Computed values

When a neutral vacant As site (Va_{As}) in Al4NPAs2 [No. 25] (pure-element reservoirs, 32-atom supercell) is calculated with r²SCAN, the ΔEf is 3.07 eV. When a neutral Ge antisite on the Hf site (Ge_{Hf}) in Na2GeHfSe4 [No. 10] (pure-element reservoirs, 32-atom supercell) is calculated with GGA-PBEsol, the ΔEf is 3.56 eV. When a neutral vacant Sc site (Va_{Sc}) in ScCoH3 [No. 63] (pure-element reservoirs, 40-atom supercell) is calculated with MACE-MPA-0 (machine-learned potential), the ΔEf is 4.28 eV. When a neutral Pd-on-Sb antisite (site 2 of 3) in Sr2CaPd3Sb4 [P-4m2] (30-atom cell, from the pure elements) is calculated with GGA-PBEsol, the ΔEf is 0.62 eV. When a neutral vacant Pd site (Va_{Pd}) in MoPd2 [No. 139] (27-atom host supercell, Pd-rich regime) is calculated with optPBE-vdW (remark: doubtful: it includes the strain energy of another functional's geometry), the ΔEf is 1.84 eV. When a neutral Al antisite on the Ag site (Al_{Ag}) in TiCoAgAl [No. 99] (pure-element reservoirs, 32-atom supercell) is calculated with LDA (remark: doubtful: it includes the strain energy of another functional's geometry), the ΔEf is -0.13 eV. When a neutral Mg interstitial in MgTlO6I [P312] (27-atom cell, from the pure elements) is calculated with r²SCAN, the ΔEf is -3.05 eV. When a neutral vacant C site (Va_{C}) (next to 4 Si) in WSi2C3 [No. 156] (pure-element reservoirs, 24-atom supercell) is calculated with SevenNet-l3i5 (machine-learned potential), the ΔEf is 2.95 eV. When a neutral Zn antisite on the Cd site (Zn_{Cd}) (site 2 of 4) in Cd4HgZnTe6 [No. 8] (pure-element reservoirs, 36-atom supercell) is calculated with r²SCAN, the ΔEf is 0.10 eV. When a neutral vacant Br site (Va_{Br}) (site 2 of 2) in WTlOBr4 [No. 12] (pure-element reservoirs, 28-atom supercell) is calculated with vdW-DF-cx (remark: doubtful: it includes the strain energy of another functional's geometry), the ΔEf is 2.54 eV. When a neutral Se vacancy (site 3 of 4) in a sheet of Nb3ReSe8 (36-atom cell, from the pure elements) is calculated with r²SCAN (remark: doubtful: it includes the strain energy of another functional's geometry), the ΔEf is 2.69 eV. When a neutral vacant Pt site (Va_{Pt}) in MgPt4Pd4 [No. 139] (pure-element reservoirs, 27-atom supercell) is calculated with r²SCAN, the ΔEf is 1.45 eV. We ran SG4 on a neutral vacant Al site (Va_{Al}) in Mg6ZnAl [No. 187] (pure-element reservoirs, 48-atom supercell) and found that its ΔEf is 0.67 eV. When a neutral B vacancy in SrIr2B2 [Fddd] (30-atom cell, from the pure elements) is calculated with r²SCAN, the ΔEf is 2.62 eV. When a neutral vacant Yb site (Va_{Yb}) in YbZn2As2 [No. 164] (pure-element reservoirs, 30-atom supercell) is calculated with MS1 (remark: doubtful: it includes the strain energy of another functional's geometry), the ΔEf is 4.19 eV. We ran r2SCAN+rVV10 on a neutral vacant Te site (Va_{Te}) (site 1 of 3) in Pb7S3SeTe3 [No. 8] (pure-element reservoirs, 42-atom supercell) (remark: doubtful: it includes the strain energy of another functional's geometry) and found that its ΔEf is 2.36 eV. We ran BEEF-vdW on a neutral O vacancy (next to 1 Te) in Ba2La2NiTe2O12 [R-3] (38-atom cell, from the pure elements) (remark: doubtful: it includes the strain energy of another functional's geometry) and found that its ΔEf is 2.21 eV. When a neutral La-on-Sr antisite (site 2 of 2) in NaSr2LaS4 [P2/m] (32-atom cell, from the pure elements) is calculated with HSE (remark: doubtful: it includes the strain energy of another functional's geometry), the ΔEf is -0.15 eV. We ran PET-MAD-S 1.6 (machine-learned potential) on a neutral Cu antisite on the Zn site (Cu_{Zn}) in Cu3Zn [No. 12] (32-atom host supercell, Zn-rich regime) and found that its ΔEf is 0.51 eV. We ran r²SCAN on a neutral O vacancy (site 1 of 2) in LiRuO3 [C2/m] (30-atom cell, from the pure elements) and found that its ΔEf is 2.99 eV. We ran GGA-PBEsol on a neutral vacant S site (Va_{S}) in BaFeS2O8 [No. 147] (pure-element reservoirs, 36-atom supercell) and found that its ΔEf is 6.70 eV. When a neutral Sn-on-Si antisite (3-fold site) in GeSi2C2Sn [P63mc] (36-atom cell, from the pure elements) is calculated with LDA (remark: doubtful: it includes the strain energy of another functional's geometry), the ΔEf is -0.29 eV. We ran r²SCAN on a neutral Ge vacancy in SrCu3Ge2 [P63/mmc] (36-atom cell, from the pure elements) (remark: doubtful) and found that its ΔEf is 1.19 eV. When a neutral Al antisite on the Sb site (Al_{Sb}) in Al6As5Sb [No. 25] (pure-element reservoirs, 72-atom supercell) is calculated with LDA (remark: doubtful: it includes the strain energy of another functional's geometry), the ΔEf is 2.42 eV.